First-principles data

Ir grown pseudomorphically on clean WC(0001) with W termination, 3 monolayers by r2SCAN+rVV10 → work function 5.45 eV, closest film–substrate contact to W, first film layer 2.69 Å, net atomic charge from Bader analysis, per first-layer atom -0.44 e, abs(m$_s$) per atom in the topmost layer, Hirshfeld partitioning 0.00 μ_B, surface-layer d-band centre with respect to the Fermi level -1.98 eV
cobalt adatoms on the (0001) face of cobalt, 0.85 nm² cell by rev-vdW-DF2 → work function at a coverage of 1.2 per nm² 4.76 eV, mean Bader charge per adsorbate at 1.2 per nm² 0.07 e, work function at a coverage of 18.8 per nm² 5.21 eV, mean Bader charge per adsorbate at 18.8 per nm² -0.02 e
V grown pseudomorphically on Al(110), 2 monolayers by r2SCAN+rVV10 → work function 3.97 eV, closest film–substrate contact to Al, first film layer 2.74 Å, abs(m$_s$) per atom in the topmost layer, Hirshfeld partitioning 2.47 μ_B, surface-layer d-band centre with respect to the Fermi level 1.00 eV
Al(110) + 4.4 F/nm² (adsorbed on the bare surface), 0.90 nm² cell by RPBE//r2SCAN+rVV10 (remark: a rebuilt layer, which a real surface needn't reach; r2SCAN+rVV10 missed its lab check on level shifts) → work function 4.80 eV, ΔΦ relative to the unmodified surface 0.78 eV
one Sr atom on free-standing graphene with a four-atom hole (one C and its three neighbours) whose 6 rim atoms each carry one H, where it lands, in a periodic sheet of 74 atoms by r2SCAN+rVV10 → work function on the side with the atom 3.40 eV
ZrN (#225), isolated [110] nanowire with a diameter of 0.81 nm, made, 14 atoms per repeat, as Zr7N7 by DFT-r2SCAN (remark: this method missed its lab check on elements' work functions; magnetic here, unlike the bulk, perhaps spuriously) → work function 3.52 eV
adlayer of tmeda on Ni-terminated δ-Ni2Si(100) (axes b < a < c), 1.05 nm² cell, tmeda: tetramethylethylenediamine by rev-vdW-DF2 → work function at a coverage of 1.0 per nm² 3.28 eV, mean Bader charge per adsorbate at 1.0 per nm² 0.14 e, work function at a coverage of 1.9 per nm² 2.77 eV, mean Bader charge per adsorbate at 1.9 per nm² 0.04 e, work function at a coverage of 2.9 per nm² 2.55 eV, mean Bader charge per adsorbate at 2.9 per nm² 0.02 e
Al(CH$_3$)/IrAl(110), Al/Ir-terminated surface, 1.02 nm² cell by rev-vdW-DF2 (remark: at best metastable in rev-vdW-DF2; a forced packing, past saturation) → work function at a coverage of 11.7 per nm² 3.85 eV, mean Bader charge per adsorbate at 11.7 per nm² 0.88 e
adlayer of NiCp on Ni/Si-terminated NiSi(111), 1.16 nm² cell by rev-vdW-DF2 → work function at a coverage of 3.5 per nm² 4.32 eV, mean Bader charge per adsorbate at 3.5 per nm² -0.32 e, work function at a coverage of 4.3 per nm² 4.34 eV, mean Bader charge per adsorbate at 4.3 per nm² -0.35 e
CsCl-type RuSi(110) slab with Ru/Si termination and an OH adsorbate layer, 0.97 nm² cell by rev-vdW-DF2 (remark: the surface itself rearranges) → work function at a coverage of 14.4 per nm² 4.70 eV, mean Bader charge per adsorbate at 14.4 per nm² -0.72 e
Pt grown pseudomorphically on clean TiN(111) with Ti termination, 3 monolayers by r2SCAN+rVV10 (remark: the slab's magnetism may be an artefact) → work function 5.68 eV, closest film–substrate contact to Ti, first film layer 2.67 Å, net atomic charge from Bader analysis, per first-layer atom -0.67 e, abs(m$_s$) per atom in the topmost layer, Hirshfeld partitioning 0.44 μ_B, surface-layer d-band centre with respect to the Fermi level -2.04 eV
pseudomorphic Pt on Mg(0001), 1 monolayer by r2SCAN+rVV10 → work function 4.91 eV, closest film–substrate contact to Mg, first film layer 2.57 Å, abs(m$_s$) per atom in the topmost layer, Hirshfeld partitioning 0.00 μ_B, surface-layer d-band centre with respect to the Fermi level -2.09 eV
CoSi (#198), isolated [100] nanowire with a diameter of 0.65 nm, made, 14 atoms per repeat, as Co7Si7 by PBEsol on rescaled r2SCAN geometries (remark: this method missed its lab check on elements' work functions; partly reconstructed from the ideal cut) → work function 4.73 eV
N adatom overlayer on Ru(10$\bar{1}$5), 1.35 nm² cell by rev-vdW-DF2 (remark: the surface itself rearranges; lies above a mixture of thinner and denser layers in rev-vdW-DF2) → work function at a coverage of 17.7 per nm² 6.17 eV, mean Bader charge per adsorbate at 17.7 per nm² -0.80 e
Si-terminated ZrSi$_2$(021) surface with an adsorbed NO layer (lattice constants c < a < b), 0.92 nm² cell by rev-vdW-DF2 (remark: the surface itself rearranges; at best metastable in rev-vdW-DF2) → work function at a coverage of 2.2 per nm² 4.81 eV, mean Bader charge per adsorbate at 2.2 per nm² -2.17 e, work function at a coverage of 7.6 per nm² 5.62 eV, mean Bader charge per adsorbate at 7.6 per nm² -2.11 e, work function at a coverage of 10.9 per nm² 5.45 eV, mean Bader charge per adsorbate at 10.9 per nm² -1.91 e
an adlayer of atomic Br on Si-terminated tetragonal MoSi2(112), 1.24 nm² cell by rev-vdW-DF2 → work function at a coverage of 0.8 per nm² 4.85 eV, mean Bader charge per adsorbate at 0.8 per nm² -0.64 e, work function at a coverage of 3.2 per nm² 5.44 eV, mean Bader charge per adsorbate at 3.2 per nm² -0.62 e, work function at a coverage of 4.8 per nm² 5.67 eV, mean Bader charge per adsorbate at 4.8 per nm² -0.61 e
an adlayer of atomic O on Si-terminated Mo5Si3(110), 1.01 nm² cell by rev-vdW-DF2 (remark: the surface itself rearranges) → work function at a coverage of 19.9 per nm² 5.58 eV, mean Bader charge per adsorbate at 19.9 per nm² -1.48 e
NiAl (#221), isolated 0.72 nm thick (100) slab, 5 atomic layers, both faces Al-terminated, with 6.1 N atoms/nm² adsorbed in an ordered layer on the top face by RPBE on rescaled r2SCAN geometries (remark: this method missed its lab check on elements' work functions) → electron work function W, mean of the top and bottom sides 4.04 eV
NbP (#109), isolated [100] nanowire with a diameter of 0.61 nm, made, 6 atoms per repeat, as Nb3P3 by PBEsol on rescaled r2SCAN geometries (remark: this method missed its lab check on elements' work functions) → work function 4.23 eV
adlayer of Cp on Si-terminated Mo$_3$Si(110), 2.03 nm² cell by rev-vdW-DF2 → work function at a coverage of 5.9 per nm² 3.80 eV, mean Bader charge per adsorbate at 5.9 per nm² -0.59 e
Mo (#229), isolated 0.73 nm thick (111) slab, 8 atomic layers by DFT-r2SCAN (remark: this method missed its lab check on elements' work functions) → work function 4.09 eV
H adatom overlayer on Ni(111), 0.85 nm² cell by rev-vdW-DF2 → work function at a coverage of 9.4 per nm² 5.41 eV, mean Bader charge per adsorbate at 9.4 per nm² -0.23 e, work function at a coverage of 11.8 per nm² 5.40 eV, mean Bader charge per adsorbate at 11.8 per nm² -0.22 e, work function at a coverage of 14.2 per nm² 5.37 eV, mean Bader charge per adsorbate at 14.2 per nm² -0.21 e
adlayer of RuCp on Al-terminated RuAl(100), 1.61 nm² cell by rev-vdW-DF2 → work function at a coverage of 0.6 per nm² 3.54 eV, mean Bader charge per adsorbate at 0.6 per nm² -1.85 e, work function at a coverage of 1.2 per nm² 3.66 eV, mean Bader charge per adsorbate at 1.2 per nm² -1.85 e, work function at a coverage of 1.9 per nm² 3.76 eV, mean Bader charge per adsorbate at 1.9 per nm² -1.84 e
CoSi$_2$ (#225), isolated 1.74 nm thick (111) slab, 17 atomic layers, both faces Si-terminated and cut 1.53 Å above the next Si layer by RPBE on rescaled r2SCAN geometries (remark: this method missed its lab check on elements' work functions) → work function 5.45 eV
TiSi (#62), isolated [100] nanowire with a diameter of 0.76 nm, made, 20 atoms per repeat, as Ti10Si10 by RPBE on rescaled r2SCAN geometries (remark: this method missed its lab check on elements' work functions) → work function 3.83 eV
Ir (Fm-3m), free-standing 1.23 nm diameter [100] nanowire, 32 atoms per repeat by DFT-r2SCAN (remark: this method missed its lab check on elements' work functions) → work function 5.00 eV
one Pb atom on free-standing graphene with a divacancy whose 4 rim atoms each carry one H, where it lands, in a periodic sheet of 74 atoms by r2SCAN+rVV10 → work function on the side with the atom 3.78 eV
Rh (#225), isolated 0.66 nm thick (111) slab, 3 atomic layers, with 8 Cl atoms/nm² adsorbed in an ordered layer on the top face by DFT-r2SCAN (remark: this method missed its lab check on elements' work functions) → electron work function W, mean of the top and bottom sides 5.14 eV
pseudomorphic Ti on Ir(111), 2 monolayers by r2SCAN+rVV10 → work function 4.39 eV, closest film–substrate contact to Ir, first film layer 2.69 Å, abs(m$_s$) per atom in the topmost layer, Hirshfeld partitioning 1.05 μ_B, surface-layer d-band centre with respect to the Fermi level 1.38 eV
Cu(110) + 8.4 I/nm² (adsorbed on the bare surface), 0.72 nm² cell by RPBE//r2SCAN+rVV10 (remark: a rebuilt layer, which a real surface needn't reach; r2SCAN+rVV10 missed its lab check on level shifts) → work function 4.92 eV, ΔΦ relative to the unmodified surface 0.62 eV
OH adsorbed on Al-terminated θ-CuAl$_2$(001), 1.46 nm² cell by rev-vdW-DF2 (remark: the surface itself rearranges; at best metastable in rev-vdW-DF2; may be far too high, as forms that rebuild the surface were set aside) → work function at a coverage of 16.4 per nm² 3.14 eV, mean Bader charge per adsorbate at 16.4 per nm² -0.88 e
Pt/1T-TiS$_2$ monolayer with one upper-face S monovacancy (one Pt atom, no substrate), where it lands from above, in a periodic sheet of 47 atoms by r2SCAN+rVV10 → work function on the side with the atom 5.88 eV